Computed values

the gas-phase dissociative electron attachment e⁻ + HfCp(OH)3 → Hf(OH)3 + Cp⁻ was studied in PBE0-D3(BJ)//ωB97X-D3(BJ) (remark: not checked against measurements), where its thermochemical threshold energy at 0 K equals 2.29 eV.
Within r2SCAN on r2SCAN+rVV10 geometries, a surface Ir atom (bonded to 12 Ir; 2.2 Å below the surface's top heavy atom; one of 16 alike) of uncovered (111) face of iridium is found to have a Bader charge of Ir (ground state) of 0.07 e and a Bader charge of Ir (with the core hole, counting its charge) of -0.11 e.
Within RPBE//rev-vdW-DF2, the (101) surface of NbAl3 [I4/mmm] (outer planes as cut: Al/Al/Al/Nb at depths of 0.0/0.9/1.8/2.6 Å, axes: 3.8 × 3.8 × 8.6 Å) (remark: not checked against measurements) is found to have a surface energy (at mid-range chemical potentials) of 1.7 J/m2.
Within HISS, H interstitial in amorphous Ga-Zn-O (Ga:Zn = 1:1) (site average, EF at the conduction-band edge, referenced to ½H2) (remark: a learned potential made the glass; not checked against measurements) is found to have a formation energy (charge +1) of 0.24 eV and a formation energy (charge -1, counting only the hydride at -1) of 0.23 eV.
Within HISS, silicon-site antimony in low quartz (SiO2) (M_tot = 1 μ_B at q = 0, M_tot = 0 μ_B at q = -1, metastable state at q = 0) (remark: such barriers missed their lab check, and real ones can be far lower) is found to have a classical capture barrier from the configuration-coordinate curves (electron capture at charge 0) of 1.09 eV, a Marcus capture barrier (electron capture at charge 0) of 1.02 eV and a Marcus capture barrier (hole capture at charge -1) of 1.64 eV.
The reaction Al(C2H5)* + F* + Zn(C2H5)2(g) → Al(C2H5)2* + ZnF(C2H5)(g) at a top Al atom (originally bonded to 3 O and 3 F) on F-terminated α-Al2O3(0001) (15.3 F/nm²) (1.37 nm² supercell) was studied in rev-vdW-DF2//r2SCAN+rVV10 (remark: not checked against measurements), where its reaction energy of the ligand's uptake equals 2.16 eV.
Phosphorus-site hydrogen in c-BP (neutral, H relaxed off-center, defect concentration 1 × 10²⁰ cm⁻³) was studied in PBEsol (partly with r2SCAN force constants) + T-matrix and Boltzmann transport (remark: the same calculation in r2SCAN missed its lab check; from a small supercell, whose images affect the defect strongly), where its lattice thermal conductivity at 300 K (free paths limited by boundaries to 20 nm) equals 23.7 W/(m K), its lattice thermal conductivity at 300 K (free paths limited by boundaries to 100 nm) equals 47.3 W/(m K) and its lattice thermal conductivity at 300 K (free paths limited by boundaries to 1000 nm) equals 80.7 W/(m K).
a shorted capacitor of tetragonal (P4mm) BaTiO3 (001) between Ru-ended RuAl(001) electrodes (17 cation planes thick, ending in TiO2, CsCl-type RuAl strained to fit the film, abrupt single-domain model, planes counted from the interface that the polarization points away from) was studied in r2SCAN+rVV10 (remark: not checked against measurements; the electrode is strained by up to 5.9%), where its out-of-plane polar cation-anion offset in cation plane 13 equals 0.11 Å, its out-of-plane polar cation-anion offset in cation plane 14 equals 0.09 Å, its out-of-plane polar cation-anion offset in cation plane 15 equals 0.10 Å, its out-of-plane polar cation-anion offset in cation plane 16 equals 0.08 Å and its out-of-plane polar cation-anion offset in cation plane 17 equals 0.11 Å.